{"compound": "CoNiBe₂", "space_group": "Fm3̄m", "system": "compare: elements", "method": "RPBE", "volume in RPBE [Å³ per atom]": 8.97, "formation energy in RPBE [eV per atom]": -0.389}